DFT results

DFT (LDA) run on orthorhombic Sr4SeSTe2 (Pmm2) finished: hole conductivity effective mass (directional harmonic mean) = 0.385 mₑ
SG4 run on monoclinic K2AlInSb2 (Cm), SL with (m, n) = (1, 1) (remark: doubtful: the gap is so narrow that the bands may be inverted) finished: hole conductivity effective mass (directional harmonic mean) = 0.442 mₑ
DFT (r2SCAN) run on orthorhombic Mg3ZnSe2Te2 (Pmm2) (remark: doubtful) finished: hole conductivity effective mass (directional harmonic mean) = 0.447 mₑ
DFT (PBEsol) run on tetragonal copper cadmium germanium sulfide (I-42m) finished: hole conductivity effective mass (directional harmonic mean) = 0.211 mₑ